Calculated properties

We ran r2SCAN+rVV10 shifted to the HSE06 gap on strontium copper antimonide (SrCuSb) (space group No. 194) and found that its calculated onset above band gap is 1.16 eV, its onset of direct absorption at 10 per μm is 2.02 eV, its direct absorption at 589 nm is 24 per μm and its efficiency of an ideal solar cell 0.5 μm thick by direct absorption is 3.6 %.

When aluminum monotelluride (space group No. 194) is calculated with r2SCAN+rVV10 shifted to the HSE06 gap, the calculated onset above band gap is 1.29 eV, the onset of direct absorption at 10 per μm is 3.12 eV, the direct absorption at 589 nm is 0.00 per μm and the efficiency of an ideal solar cell 0.5 μm thick by direct absorption is 4.6 %.

We ran r2SCAN+rVV10 shifted to the HSE06 gap on Tl3Pu3HfS8 (space group R-3m) and found that its calculated onset above band gap is 0.00 eV, its onset of direct absorption at 10 per μm is 2.53 eV, its direct absorption at 589 nm is 3.6 per μm and its efficiency of an ideal solar cell 0.5 μm thick by direct absorption is 21.6 %.

When ScGdCCl2 (space group No. 156) is calculated with r2SCAN+rVV10 shifted to the HSE06 gap, the calculated onset above band gap is 0.20 eV, the onset of direct absorption at 10 per μm is 1.64 eV, the direct absorption at 589 nm is 20 per μm and the efficiency of an ideal solar cell 0.5 μm thick by direct absorption is 26.2 %.

When gold rhodium sulfide (AuRhS2) (space group No. 15) is calculated with r2SCAN shifted to the HSE06 gap, the calculated onset above band gap is 0.18 eV, the onset of direct absorption at 10 per μm is 1.74 eV, the direct absorption at 589 nm is 22 per μm and the efficiency of an ideal solar cell 0.5 μm thick by direct absorption is 26.6 %.

When Bi2Sr6SbN (space group No. 14) is calculated with r2SCAN+rVV10 shifted to the HSE06 gap, the calculated onset above band gap is 0.17 eV, the onset of direct absorption at 10 per μm is 1.82 eV, the direct absorption at 589 nm is 17 per μm and the efficiency of an ideal solar cell 0.5 μm thick by direct absorption is 26.1 %.

When sodium lithium osmium oxide (Na2Li2OsO6) (space group No. 162) is calculated with r2SCAN shifted to the HSE06 gap, the calculated onset above band gap is 0.18 eV, the onset of direct absorption at 10 per μm is 2.84 eV, the direct absorption at 589 nm is 0.00 per μm and the efficiency of an ideal solar cell 0.5 μm thick by direct absorption is 8.8 %.

When potassium beryllium arsenide (K4BeAs2) (space group No. 166) is calculated with r2SCAN+rVV10 shifted to the HSE06 gap, the calculated onset above band gap is 0.81 eV, the onset of direct absorption at 10 per μm is 2.85 eV, the direct absorption at 589 nm is 0.29 per μm and the efficiency of an ideal solar cell 0.5 μm thick by direct absorption is 12.0 %.

We ran r2SCAN+rVV10 shifted to the HSE06 gap on lithium barium cerium selenide (Li2Ba2CeSe5) (space group No. 12) and found that its calculated onset above band gap is 0.35 eV, its onset of direct absorption at 10 per μm is 2.54 eV, its direct absorption at 589 nm is 0.98 per μm and its efficiency of an ideal solar cell 0.5 μm thick by direct absorption is 17.0 %.

We ran r2SCAN shifted to the HSE06 gap on strontium silver fluoride (SrAg6F8) (space group No. 148) and found that its calculated onset above band gap is 0.40 eV, its onset of direct absorption at 10 per μm is 4.30 eV, its direct absorption at 589 nm is 0.00 per μm and its efficiency of an ideal solar cell 0.5 μm thick by direct absorption is 6.8 %.

When sodium magnesium uranium sulfide (Na2MgUS4) (space group No. 10) is calculated with r2SCAN shifted to the HSE06 gap, the calculated onset above band gap is 0.34 eV, the onset of direct absorption at 10 per μm is 2.95 eV, the direct absorption at 589 nm is 0.00 per μm and the efficiency of an ideal solar cell 0.5 μm thick by direct absorption is 8.3 %.

We ran r2SCAN+rVV10 shifted to the HSE06 gap on K7O2Cl3 (space group No. 139) and found that its calculated onset above band gap is 0.14 eV, its onset of direct absorption at 10 per μm is 6.22 eV, its direct absorption at 589 nm is 0.00 per μm and its efficiency of an ideal solar cell 0.5 μm thick by direct absorption is 13.5 %.

We ran r2SCAN+rVV10 shifted to the HSE06 gap on rubidium copper phosphide (Rb5CuP2) (space group No. 194) and found that its calculated onset above band gap is 0.67 eV, its onset of direct absorption at 10 per μm is 2.03 eV, its direct absorption at 589 nm is 16 per μm and its efficiency of an ideal solar cell 0.5 μm thick by direct absorption is 15.4 %.

When beta-potassium ditelluride is calculated with r2SCAN+rVV10 shifted to the HSE06 gap, the calculated onset above band gap is 0.03 eV, the onset of direct absorption at 10 per μm is 2.49 eV, the direct absorption at 589 nm is 3.5 per μm and the efficiency of an ideal solar cell 0.5 μm thick by direct absorption is 29.9 %.

When BiKP2S7 (space group No. 14) is calculated with r2SCAN shifted to the HSE06 gap+SOC, the calculated onset above band gap is 0.08 eV, the onset of direct absorption at 10 per μm is 2.77 eV, the direct absorption at 589 nm is 0.00 per μm and the efficiency of an ideal solar cell 0.5 μm thick by direct absorption is 9.3 %.

We ran r2SCAN+U+rVV10 shifted to the HSE06 gap on vanadium tungsten bromide (V2WBr12) (space group No. 12) and found that its calculated onset above band gap is 0.23 eV, its onset of direct absorption at 10 per μm is 2.18 eV, its direct absorption at 589 nm is 4.7 per μm and its efficiency of an ideal solar cell 0.5 μm thick by direct absorption is 23.1 %.